DFT results

Q: What does r2SCAN+rVV10 give for WSe2 (P63/mmc) (2H, (0001)[1-100] shear, all other stress components relaxed)?
A: The strain along the plane normal under 1.4% shear is 0.0 %, the strain along the plane normal under 2.4% shear is 0.1 %, the strain along the plane normal under 3% shear is 0.2 %, the strain along the plane normal under 3.5% shear is 0.3 %, the strain along the plane normal under 4.4% shear is 0.4 % and the strain along the plane normal under 5.2% shear is 0.6 %.

Task: estimate the DFT-r2SCAN result for Zr (P63/mmc) (in shear on (10-10) along [-12-10], other stresses relaxed).
Answer: strain along the plane normal under 1.4% shear 0.0 %, strain along the plane normal under 3.5% shear 0.1 %, strain along the plane normal under 5.2% shear 0.3 %, strain along the plane normal under 6.1% shear 0.5 %, strain along the plane normal under 7% shear 0.7 % and strain along the plane normal under 7.9% shear 0.9 %

Q: What does DFT-r2SCAN give for Ti5Si3 (P63/mcm) (Mn5Si3 structure, sheared on the (01-10) plane in the [2-1-10] direction, all other stresses zero) (remark: run without spin, though a magnetic state lies lower at the highest stress)?
A: The strain along the plane normal under 1.4% shear is 0.0 %, the strain along the plane normal under 3.5% shear is 0.1 %, the strain along the plane normal under 7% shear is 0.2 %, the strain along the plane normal under 10.5% shear is 0.6 %, the strain along the plane normal under 14% shear is 1.0 % and the strain along the plane normal under 17.5% shear is 1.5 %.

Task: estimate the DFT-r2SCAN result for SnO2 (P42/mnm) (rutile-type, [010] shear of (001) planes, otherwise stress-free).
Answer: strain along the plane normal under 1.4% shear 0.0 %, strain along the plane normal under 3.5% shear 0.0 %, strain along the plane normal under 7% shear -0.1 %, strain along the plane normal under 10.5% shear -0.2 %, strain along the plane normal under 14% shear -0.3 % and strain along the plane normal under 17.5% shear -0.6 %

Task: estimate the DFT-r2SCAN result for ordered N-for-Si substitution (1 per 16 Si sites) in Si (Fd-3m) (neutral Si15N supercell, space group R3m, (111)[11-2] shear, all other stress components relaxed) (remark: the cell distorts with no load, and only one orientation of that was followed).
Answer: strain along the plane normal under 15.8% shear 0.0 % and strain along the plane normal under 16.2% shear 0.0 %

Task: estimate the DFT-r2SCAN result for AuSn (P63/mmc) (NiAs-type structure, in shear on (0001) along [1-100], other stresses relaxed).
Answer: strain along the plane normal under 1.4% shear 0.0 %, strain along the plane normal under 3.5% shear 0.0 %, strain along the plane normal under 7% shear 0.1 %, strain along the plane normal under 10.5% shear 0.4 %, strain along the plane normal under 12.2% shear 0.6 % and strain along the plane normal under 13% shear 0.6 %

Q: What does DFT-r2SCAN give for AlNi (Pm-3m) (sheared along [11-1] on (112), cell otherwise free to relax) (remark: past the first instability in r2SCAN)?
A: The strain along the plane normal under 35% shear is 5.0 %.

Task: estimate the DFT-r2SCAN result for Al2Cu (I4/mcm) (C16 structure, (110)[1-11] shear, all other stress components relaxed).
Answer: strain along the plane normal under 18.4% shear 0.7 %, strain along the plane normal under 19.2% shear 1.2 %, strain along the plane normal under 21% shear 1.7 %, strain along the plane normal under 22.8% shear 1.6 % and strain along the plane normal under 24.5% shear 1.5 %

Q: What does DFT-r2SCAN give for SnAg3 (Pmmn) (D0a with b < c < a, relaxed shear, slip plane (010), shear direction [100])?
A: The strain along the plane normal under 1.4% shear is 0.0 %, the strain along the plane normal under 3.5% shear is 0.2 %, the strain along the plane normal under 7% shear is 0.7 %, the strain along the plane normal under 8.8% shear is 1.1 %, the strain along the plane normal under 9.6% shear is 1.4 % and the strain along the plane normal under 10.5% shear is 1.6 %.

Task: estimate the DFT-r2SCAN result for Al3Ta (I4/mmm) (D0₂₂, (110)[1-11] shear, other stress components relaxed) (remark: past the first instability in r2SCAN).
Answer: strain along the plane normal under 21% shear 0.2 % and strain along the plane normal under 24.5% shear -0.1 %

Task: estimate the DFT-r2SCAN result for Nb (Im-3m) (sheared along [001] on (110), cell otherwise free to relax) (remark: the structure may change to another form before the highest stress).
Answer: strain along the plane normal under 21% shear 1.3 %, strain along the plane normal under 24.5% shear 2.0 %, strain along the plane normal under 28% shear 3.1 % and strain along the plane normal under 31.5% shear 4.4 %

Q: What does DFT-r2SCAN give for PtSi (Pnma) (MnP-type structure, axes b < a < c, in shear on (010) along [100], other stresses relaxed) (remark: in r2SCAN the structure is unstable, or nearly so, even before it's strained)?
A: The strain along the plane normal under 21% shear is 1.8 %, the strain along the plane normal under 24.5% shear is 2.1 %, the strain along the plane normal under 28% shear is 2.3 % and the strain along the plane normal under 29.8% shear is 2.1 %.

Q: What does DFT-r2SCAN give for ordered C-for-P substitution (1 per 8 P sites) in InP (F-43m) (neutral In8P7C supercell, space group F-43m, (111)[11-2] shear, all other stress components relaxed)?
A: The strain along the plane normal under 21% shear is -0.7 %, the strain along the plane normal under 24.5% shear is -0.9 %, the strain along the plane normal under 28% shear is -1.2 %, the strain along the plane normal under 31.5% shear is -1.5 %, the strain along the plane normal under 35% shear is -1.9 % and the strain along the plane normal under 36.8% shear is -2.0 %.

Task: estimate the DFT-r2SCAN result for V2AlC (P63/mmc) (MAX-phase structure, in shear on (0001) along [1-100], other stresses relaxed).
Answer: strain along the plane normal under 1.4% shear 0.0 %, strain along the plane normal under 3.5% shear 0.1 %, strain along the plane normal under 7% shear 0.6 %, strain along the plane normal under 8.8% shear 0.9 %, strain along the plane normal under 10.5% shear 1.3 % and strain along the plane normal under 12.2% shear 1.6 %

Task: estimate the DFT-r2SCAN result for Ru (P63/mmc) (sheared along [2-1-10] on (0001), cell otherwise free to relax) (remark: past the first instability in r2SCAN).
Answer: strain along the plane normal under 10.5% shear 0.8 %, strain along the plane normal under 14% shear 1.4 %, strain along the plane normal under 15.9% shear 1.7 %, strain along the plane normal under 17.5% shear 2.0 %, strain along the plane normal under 18.4% shear 2.2 % and strain along the plane normal under 19.2% shear 2.3 %

Q: What does DFT-r2SCAN give for ordered Sb-for-N substitution (1 per 8 N sites) in AlN (P63mc) (B4 parent lattice, cell formula Al8N7Sb, cell symmetry P3m1, total charge 0, shear plane (10-10), shear direction [-12-10], all other stresses zero)?
A: The strain along the plane normal under 19.2% shear is 2.9 % and the strain along the plane normal under 20.1% shear is 3.1 %.